First-principles data

PaMnSi (protactinium manganese silicide) (Pnma, orthorhombic) by r2SCAN → magnetization M 0.00 μB per atom
YTiO2N (P212121, orthorhombic) by r2SCAN → magnetization M 0.00 μB per atom
Hf2SbN2 (Fddd, orthorhombic) by r2SCAN → magnetization M 0.00 μB per atom
KSn2Sb2 (potassium tin antimonide) (R-3m, rhombohedral) by rev-vdW-DF2 → magnetization M 0.00 μB per atom
Sr2CrGeO6 (Fm-3m, cubic) by r2SCAN → magnetization M 0.20 μB per atom
Ba3Cu2O6 (barium copper oxide) (I4/mmm, tetragonal) by r2SCAN → magnetization M 0.00 μB per atom
Zr2Ni2InSb (zirconium nickel indium antimonide) (P-4m2, tetragonal) by LDA → magnetization M 0.00 μB per atom
BeZnPo2 (I-42d, tetragonal) by r2SCAN → magnetization M 0.00 μB per atom
intermetallic Au2In2Sn (P63/mmc, hexagonal) by r2SCAN → magnetization M 0.00 μB per atom
Rb2Li2BaNiAs2S2 (Pmma, orthorhombic) by r²SCANh → magnetization M 0.00 μB per atom
Cu3Ga2IrO6 (copper gallium iridium oxide) (P63/mcm, hexagonal) by r2SCAN → magnetization M 0.00 μB per atom
Pb12Ti11TcO35Cl (P4mm) by r2SCAN → magnetization M 0.00 μB per atom
Bi2O3 (bismuth oxide) (R-3c, rhombohedral) by r2SCAN → magnetization M 0.00 μB per atom
Li2CaHf2N4 (R-3m) by r²SCAN+rVV10 → magnetization M 0.00 μB per atom
RhIn3 (P42/mnm) by r2SCAN → magnetization M 0.00 μB per atom
Nb3Ru (Fm-3m) by BEEF-vdW → magnetization M 0.00 μB per atom
PaGe (protactinium germanide) (Pnma, orthorhombic) by r2SCAN → magnetization M 0.00 μB per atom
Ca3SiO (Pnma) by r²SCAN+rVV10 → magnetization M 0.00 μB per atom
SrY3Si4 (strontium yttrium silicide) (Imm2, orthorhombic) by r²SCAN+rVV10 (remark: the magnetic order is undecided) → magnetization M 0.07 μB per atom
intermetallic Fe3Ni4Al8 (Pm-3m, cubic) by r2SCAN → magnetization M 0.06 μB per atom
intermetallic Co2Pt (C2/m, monoclinic) by r2SCAN → magnetization M 1.37 μB per atom
Bi2Zr2O7 (Fd-3m) by r2SCAN → magnetization M 0.00 μB per atom
NiIn2 (Fddd) by r2SCAN → magnetization M 0.00 μB per atom
Ge7Si8TeS32 (P2, monoclinic) by r²SCANh → magnetization M 0.00 μB per atom
ordered Mg0.5Hg0.5Te (R3m, rhombohedral) by r²SCANh → magnetization M 0.00 μB per atom
Ir5Si3 (iridium silicide) (R-3m, rhombohedral) by r2SCAN → magnetization M 0.00 μB per atom
PdGaGeIrTe2 (Pca21, orthorhombic) by rev-vdW-DF2 → magnetization M 0.00 μB per atom
CsSi27Sb3 (Cmmm, orthorhombic) by r2SCAN → magnetization M 0.00 μB per atom
Ag15Sn2P15N32 (I-4, tetragonal) by HSE06 → magnetization M 0.00 μB per atom
spinel MgGa2O4 by HSE06 → magnetization M 0.00 μB per atom
Sr6PbGeO2 (R32, rhombohedral) by r2SCAN → magnetization M 0.00 μB per atom
intermetallic Mn4Pd9In3 (I4/mmm, tetragonal) by r2SCAN → magnetization M 0.03 μB per atom